Task: estimate the ωB97M-V/SMD//B3LYP-D4 result for the second intermediate in the aqueous cleavage of the Si-O bond of Si(OH)2F-OH by water (helped by H3PO4) (3 further explicit waters, etchant at 1 mol/L, associative path; at this point: adduct).
Answer: Wiberg bond index of the Si–O bond to the leaving group 0.65, intrinsic atomic orbital (IAO) charge on the Si center 1.92 e and intrinsic atomic orbital (IAO) charge of the departing oxygen -0.86 e

Task: estimate the r2SCAN+rVV10 result for the band of the bend of OH bonded to Si (3 modes per cell) at the reacting site after the step O-H* + Hf(NMe2)4 → O-Hf(NMe2)3* + HNMe2 on β-Si3N4(0001) with 6.0 OH and 6.0 NH per nm² (1.5 nm² cell) (remark: such values missed their lab check in r2SCAN+rVV10; the product may have lower forms).
Answer: harmonic freq. (intensity-weighted avg.) 1029 cm-1 and harmonic wavenumber ν̃ of the deuterated analogue (D instead of H) 778 cm-1

Task: estimate the r²SCAN result for a Zn atom (bonded to 4 O; 3.37 Å from the defect) at an O vacancy (charge 0; the missing O was bonded to 4 Zn; nearest metals Zn at 1.4 Å, Zn at 1.4 Å, Zn at 1.7 Å, Zn at 3.1 Å and Zn at 3.4 Å) in a-Ga-Zn-O (cation ratio Ga:Zn = 1:2) (remark: such values missed their lab check; a learned potential made the glass).
Answer: ⁶⁷Zn C_Q 21.8 MHz and asymmetry parameter of the nuclear quadrupole interaction 0.82

Task: estimate the PBEsol result for Sc-doped Σ11 (332)[1$\bar{1}$0] symmetric tilt grain boundary in bcc Mo (A = 0.93 nm² per solute) (remark: the same calculation in r2SCAN missed its lab check).
Answer: energy change on moving the solute from a substitutional site in bulk Mo to the most stable segregation site -0.48 eV

Task: estimate the harmonic transition-state theory on optB88-vdW//rev-vdW-DF2 result for CHCHCHC* dissociation to CCHCHC* + H* over the hexagonal MoSi$_{2}$(10$\bar{1}$1) surface with Si termination (remark: the same calculation in rev-vdW-DF2 missed its lab check on barriers; the surface itself rearranges; a much lower path may exist).
Answer: log₁₀ of the forward rate constant k$_{f}$ (s⁻¹) at 200 °C 4.4, log₁₀ of the forward rate constant k$_{f}$ (s⁻¹) at 300 °C 6.0, log₁₀ of the forward rate constant k$_{f}$ (s⁻¹) at 400 °C 7.2 and log10 of the site-normalized backward rate constant in s⁻¹ at unit coverages, 300 °C 5.4

Task: estimate the HSE06 on r2SCAN geometries result for a Zn atom (bonded to 4 O; 2.44 Å from the defect) at interstitial H (charge -1; as H on metal; nearest metals Zn at 1.7 Å, Zn at 1.8 Å, Zn at 2.4 Å, Zn at 3.0 Å and Zn at 3.3 Å) in a-In-Zn-O (cation ratio In:Zn = 1:3) (remark: such values missed their lab check; a learned potential made the glass; it may ionize in a larger cell; usually not the lowest form at this charge).
Answer: ⁶⁷Zn C_Q 16.5 MHz

Q: What does r2SCAN-D4//ωB97X-D3(BJ) give for the gas-phase conversion of BI$_{2}$CH$_{3}$ to BI$_{3}$ via protonolysis by HI with release of CH$_{4}$?
A: The ΔH$_{rxn}$ at 298 K is -41.1 kJ/mol.

Q: What does r2SCAN+rVV10 give for the band of the rock of CH3 bonded to C (mixed with the C-O stretch of O bonded to C and Hf; the 2nd highest in wavenumber of 5 such; 2 modes per cell) at the reacting site after the step O-H* + Hf(OiPr)4 → O-Hf(OiPr)3* + iPrOH on (101) surface of α-cristobalite SiO$_{2}$ with 4.9 Q³ silanols/nm² (supercell cross-section 1.6 nm²) (remark: such values missed their lab check in r2SCAN+rVV10; the product may have lower forms)?
A: The lowest harmonic frequency in the band is 1126 cm-1 and the position of the band's highest-lying mode in the harmonic approximation is 1134 cm-1.